First-principles data

formula	space group	method	result
CaLaSi	Pnma, no. 62	DFT-r2SCAN	absolute value of the nuclear quadrupole coupling constant of lanthanum 43.4 MHz; position of the highest-frequency peak in the lanthanum NQR spectrum 9.12 MHz; zz component of the Si electric-field-gradient tensor in its principal axis system -0.77 ×10²¹ V/m²; EFG asymmetry (Si) 0.52
C$_{13}$H$_{18}$N$_2$OS	Cc, no. 9	r²SCAN+rVV10	absolute value of the nuclear quadrupole coupling constant of sulfur 35.8 MHz; position of the highest-frequency peak in the sulfur NQR spectrum 19.0 MHz
Li$_3$GaN$_2$	Ia-3, no. 206	DFT-r2SCAN	absolute value of the nuclear quadrupole coupling constant of gallium 1.62 MHz; position of the highest-frequency peak in the gallium NQR spectrum 0.809 MHz
BaCaPBr	R3m, no. 160	r²SCAN+rVV10	absolute value of the nuclear quadrupole coupling constant of calcium 2.30 MHz; position of the highest-frequency peak in the calcium NQR spectrum 0.492 MHz; zz component of the P electric-field-gradient tensor in its principal axis system 1.23 ×10²¹ V/m²; EFG asymmetry (P) 0.00; zz component of the Br electric-field-gradient tensor in its principal axis system -2.06 ×10²¹ V/m²; EFG asymmetry (Br) 0.00
Ag2MgAlSe4	I-4	r²SCAN+rVV10	absolute value of the nuclear quadrupole coupling constant of aluminum 0.667 MHz; position of the highest-frequency peak in the aluminum NQR spectrum 0.200 MHz; zz component of the Se electric-field-gradient tensor in its principal axis system -10.0 ×10²¹ V/m²; EFG asymmetry (Se) 0.22
CrV(PO$_4$)$_2$F$_2$	P-1, no. 2	r²SCAN+U	absolute value of the nuclear quadrupole coupling constant of vanadium 10.3 MHz; position of the highest-frequency peak in the vanadium NQR spectrum 2.19 MHz; zz component of the P electric-field-gradient tensor in its principal axis system -4.07 ×10²¹ V/m²; EFG asymmetry (P) 0.63; zz component of the F electric-field-gradient tensor in its principal axis system 12.5 ×10²¹ V/m²; EFG asymmetry (F) 0.28
BHSe	C2/m, no. 12	r²SCAN+rVV10	absolute value of the nuclear quadrupole coupling constant of hydrogen 0.137 MHz; position of the highest-frequency peak in the hydrogen NQR spectrum 0.103 MHz; zz component of the Se electric-field-gradient tensor in its principal axis system -14.8 ×10²¹ V/m²; EFG asymmetry (Se) 0.57
La$_2$Co$_3$NiSi$_4$	P-4m2, no. 115	DFT-r2SCAN	absolute value of the nuclear quadrupole coupling constant of nickel 7.75 MHz; position of the highest-frequency peak in the nickel NQR spectrum 3.90 MHz